Within r²SCAN, substitutional Zr on the Sn site in tetragonal Zn2SnO4 in P4122 is found to have a Zr–O nearest-neighbour bond length for charge 0 of 2.04 Å and a zirconium displacement from the lattice site in the 0 charge state of 0.09 Å.